Computed values

Q: What does PBEsol give for H migration by the interstitial mechanism in rutile GeO2 (space group P42/mnm) (path: the lowest for long-range travel along one line, charge +1) (remark: not checked against measurements)?
A: The diffusion barrier is 0.58 eV, the activation volume for migration (positive when the barrier increases with pressure) is -0.1 Å³, the biaxial strain sensitivity of the activation energy for migration, (001) plane, tension positive is -8 meV/%, the lower limit over orientations of the slope of hopping barrier versus tensile strain, uniaxial loading along [100] is -14 meV/% and the max. dE_m/dε over orientations (uniaxial stress ∥ [100], tensile ε > 0) is 10 meV/%.

Q: What does r2SCAN+rVV10 give for the 6-cation-layer rutile (P42/mnm) TiO<sub>2</sub>(101) slab in vacuum ((2×1) surface cell of 50 Å², 1 H<sub>2</sub>O adsorbed per side) (remark: not checked against measurements; sensitive to the arrangement of H; the k-mesh can miss a band edge)?
A: The two-surface average ionization energy (IE) is 6.54 eV, the average electron affinity (EA) of the top and bottom surfaces is 4.08 eV and the calculated bandgap (counting any surface states) is 2.45 eV.

Q: What does r2SCAN ΔSCF give for an O atom (neighbours In at 2.08 Å (which has 5 O), In at 2.15 Å (6 O), In at 2.15 Å (6 O); 3.3 Å from the defect) at an O vacancy holding one H (charge +1; as H on metal; the missing O was bonded to 3 In; nearest metals In at 2.3 Å, In at 2.7 Å, In at 2.8 Å, In at 2.8 Å and In at 3.6 Å) in amorphous In2O3 (remark: not checked against measurements; a learned potential made the glass; without the cell's charged background, about 0.2 eV higher per unit of positive charge)?
A: The O 1s core-level binding energy shift relative to the O average in the defect-free film is -0.40 eV.

Task: estimate the rev-vdW-DF2 result for the band of the bend of GeH bonded to Ge and two Si (2 modes per cell) at the reacting site after the step GeH4(g) → GeH3* + H* (at the two atoms of one dimer (bare Ge and bare Ge)) on otherwise H-covered Si(001)-2×1 (2.4 nm² cell) (remark: the product may have lower forms).
Answer: harmonic vibrational frequency (intensity-weighted average) 539 cm^-1

Task: estimate the B2GP-PLYP-D3(BJ)//ωB97X-D3(BJ) result for the gas-phase dissociative ionization e⁻ + SeCl(SMe) → Se(SMe) + Cl⁺ + 2 e⁻ (remark: not checked against measurements).
Answer: 0 K thermochemical threshold energy 15.18 eV

Q: What does PBEsol ΔSCF on r2SCAN geometries give for a C atom occupying an As lattice site (C<sub>As</sub>) in zinc-blende AlAs (space group F-43m) (charge -1, atom: Al with 1 C at 2.01 Å and 3 As at 2.53 Å, 2.0 Å from the defect) (remark: such values missed their lab check, which had only other elements)?
A: The Al 2p core-level shift relative to the perfect crystal is -0.26 eV.

Task: estimate the LAK on r2SCAN geometries result for an In atom (bonded to 5 O; to 6 O without the defect; 3.58 Å from the defect) at an O vacancy (charge 0; the missing O was bonded to 4 In; nearest metals In at 1.9 Å, In at 2.1 Å, In at 2.3 Å, In at 3.0 Å and Ga at 3.2 Å) in In-Ga-O in the amorphous phase (In:Ga at. ratio 3:1) (remark: such values missed their lab check, which had only other elements; a learned potential made the glass; it may ionize in a larger cell).
Answer: ¹¹⁵In nuclear quadrupole coupling constant (C_Q) 260 MHz

Task: estimate the rev-vdW-DF2//r2SCAN+rVV10 result for atomic F adsorbed on GaN(0001), with H on three in four of the top Ga atoms (coverage 0.95 per nm²) (remark: not checked against measurements; a self-trapped state could be lower; the gap nearly closes, so it's sensitive to the cell and method; the slab has an unscreened polarization field; at best metastable, as a reacted form is lower in r2SCAN+rVV10).
Answer: E<sub>ads</sub> (negative for stable adsorption) -3.36 eV and E(adsorbate/surface) − E(surface) − ½E(F<sub>2</sub>) -2.18 eV

Q: What does transition-state theory on rev-vdW-DF2//r2SCAN+rVV10 give for the reaction N-H* + Ru(dmpd)2 → N-Ru(dmpd)* + Hdmpd (Ru(dmpd)2 = bis(2,4-dimethylpentadienyl)ruthenium) at a full inhibitor layer of acetic acid (bound by AcOH + NH2* → C2H3O2* + NH3; 4.3 per nm²), less one molecule per cell, on amorphous Si3N4 with 4.3 NH2 and 4.3 NH per nm² (1.16 nm² cell, gas at 10 Pa) (remark: not checked against measurements; a spectator ligand has slipped on or left its metal; its edge-sharing tetrahedra may be unusually reactive; one patch of a glass that a learned potential made; the slab has a lower form; with estimated vibrations)?
A: The E<sub>a</sub>(from adsorbed state, 250 °C) in the Arrhenius rate law is 2.94 eV, the log k (base 10, k in s⁻¹) for the surface reaction from the adsorbed state at 250 °C is -15.4, the log10 k<sub>r</sub> (reverse reaction, k<sub>r</sub> in s⁻¹) at 250 °C is 4.7 and the log10 of the reaction probability at 250 °C is -28.6.

Q: What does CCSD(T)//ωB97X-D3(BJ) give for the gas-phase dissociative electron attachment e⁻ + MoO(NMe2) → Mo(NMe2)⁻ + O (remark: not checked against measurements; some of this molecule's thresholds have a large triples correction)?
A: The 0 K thermochemical threshold energy is 6.13 eV.

Q: What does LAK on r2SCAN geometries give for an O atom (bonded to 2 In and 2 Zn; 2.80 Å from the defect) (the higher in coupling of 2 such) at an O vacancy (charge +2; the missing O was bonded to 1 Ga and 3 Zn; nearest metals Ga at 1.8 Å, Zn at 2.0 Å, Zn at 2.2 Å, Zn at 2.7 Å and In at 3.6 Å) in amorphous 2:1:2 indium-gallium-zinc oxide (remark: such values missed their lab check; a learned potential made the glass)?
A: The ¹⁷O quadrupolar coupling constant C_Q is 3.32 MHz.

Task: estimate the HSE06 result for a B atom occupying an Al lattice site (B<sub>Al</sub>) in Al7 In1 N8 (space group Cm) (chemically ordered alloy, 4b site, 4 N neighbors, mean bond length 1.89 Å) (remark: the host's gap may be too narrow).
Answer: (+/0) level relative to the valence band maximum 0.83 eV and donor ionization energy (+/0) 3.72 eV

Task: estimate the LDA result for polar orthorhombic (Pca21) Hf0.5Zr0.5O2 with Y on 6.25% of the cation sites and compensating vacancies on 1.56% of the O sites ((001) film at 0% biaxial strain, one quasi-random Hf15Zr15Y2O63 cell, uniform polarization reversal through the tetragonal structure) (remark: not checked against measurements).
Answer: ferroelectric switching barrier 40.6 meV per formula unit, energy of the polarization-reversed state with respect to the starting state, for a fixed dopant arrangement 14.8 meV per formula unit and c-axis spontaneous polarization, half the polarization change on switching 51.1 μC/cm²

Q: What does optB88-vdW//rev-vdW-DF2 give for CH<sub>3</sub>C(ads) → CH<sub>2</sub>C(ads) + H(ads) on Si-terminated Mo<sub>3</sub>Si(110) (remark: not checked against measurements)?
A: The reaction energy relative to isolated adsorbed species, without coadsorbate interactions is 0.32 eV.

Q: What does r2SCAN+rVV10 on rescaled PBEsol geometries give for the (3 2 -1) surface of NiAl (space group Pm-3m) (unreconstructed, vicinal to (110)) (remark: not checked against measurements)?
A: The WF is 4.68 eV.

Task: estimate the PBEsol ΔSCF on r2SCAN+rVV10 geometries result for a Hf atom (in C3H9HfO3; bonded to 3 O, and to 3 O of the surface) of the adsorbed product of the step O-H* + Hf(OMe)4 → O-Hf(OMe)3* + MeOH on hydroxyl-terminated α-Al<sub>2</sub>O<sub>3</sub>(0001) at a bridging OH coverage of 15.3 nm⁻² (surface concentration Γ = 0.73 nm⁻²) (remark: not checked against measurements; the product may have lower forms; less sure for a transition metal in a compound).
Answer: core-level Hf 4f7/2 binding-energy shift (relative to Hf bonded to 4 O in gaseous Hf(OMe)4) -1.64 eV

Q: What does r2SCAN+rVV10 give for Pca2₁ HfO<sub>2</sub> with Y on 6.25% and Ta on 6.25% of the cation sites (zero pressure, one Hf<sub>28</sub>Y<sub>2</sub>Ta<sub>2</sub>O<sub>64</sub> SQS)?
A: The orientationally averaged static dielectric constant, clamped cell is 21.6, the static dielectric constant for E ∥ a (long axis), clamped cell is 19.3, the b-axis static k value at fixed strain is 23.6 and the static dielectric tensor component ε<sub>33</sub> at fixed strain, with 3 along the polar axis c is 22.0.

Task: estimate the scalar-relativistic r2SCAN result for an isolated neutral Sc–Sb atom pair (lowest-energy spin-unrestricted solution found).
Answer: N<sub>α</sub> − N<sub>β</sub> at R = 2.4 Å 0.00

Q: What does LAK on r2SCAN geometries give for an O atom (bonded to 2 In and 2 Zn; 3.64 Å from the defect) at an O vacancy holding one H (charge +1; as H on metal; the missing O was bonded to 1 Ga and 2 Zn; nearest metals Ga at 1.5 Å, Zn at 2.0 Å, Zn at 2.6 Å, Ga at 2.9 Å and Ga at 2.9 Å) in non-crystalline InGaZnO<sub>4</sub> formed by cooling at 3 kelvin per picosecond (remark: such values missed their lab check; a learned potential made the glass; includes a lasting rearrangement of the glass)?
A: The ¹⁷O quadrupolar coupling constant C_Q is -1.96 MHz.

Q: What does CCSD(T)//ωB97X-D3(BJ) give for the gas-phase ion-pair formation e⁻ + As2 → As⁺ + As⁻ + e⁻ (parent molecule: diarsenic) (remark: not checked against measurements; an atom's spin-orbit lowering may be too small)?
A: The 0 K thermochemical threshold energy is 12.75 eV.

Task: estimate the r²SCAN result for an H atom (neighbours In at 1.89 Å (which has 5 O), In at 2.16 Å (5 O); nearest O at 2.76 and 2.83 Å; H at 1.79 Å) at an O vacancy holding two H (charge +2; as one H on metal and a hydroxyl; the missing O was bonded to 3 In and 1 Zn; nearest metals In at 2.0 Å, In at 2.5 Å, In at 2.6 Å, Zn at 2.6 Å and In at 3.6 Å) in amorphous In-Ga-Zn oxide (In:Ga:Zn = 5:1:3) (remark: such values missed their lab check, which had only other elements; a learned potential made the glass).
Answer: ²H quadrupole coupling constant C_Q 0.044 MHz and EFG tensor asymmetry 0.19

Task: estimate the r²SCAN result for tetragonal P42/nmc ZrO<sub>2</sub> with In and Nb substituting 3.12% and 3.12% of the cations, respectively (zero pressure, one Zr<sub>30</sub>InNbO<sub>64</sub> SQS) (remark: the same calculation in r2SCAN+rVV10 missed its lab check).
Answer: orientationally averaged static dielectric constant, clamped cell 61.6, lowest principal clamped static permittivity ε^S 18.1, intermediate principal static dielectric constant (strain-clamped) 80.1 and largest principal static ε<sub>r</sub> at constant strain 86.6

Task: estimate the CCSD(T)//PBE0-D3(BJ) result for the gas-phase reaction SbH2(NCO) → SbH2 + NCO (remark: not checked against measurements).
Answer: DH_298 (bond dissociation enthalpy) 307.4 kJ mol⁻¹

Q: What does r²SCAN give for a Ga atom (bonded to 5 O at 1.90 to 1.99 Å) in Ga-Zn-O in the amorphous phase (Ga:Zn at. ratio 2:1) (defect-free quenched configuration #1) (remark: such values missed their lab check; a learned potential made the glass)?
A: The ⁷¹Ga C_Q is -14.3 MHz and the EFG tensor asymmetry is 0.88.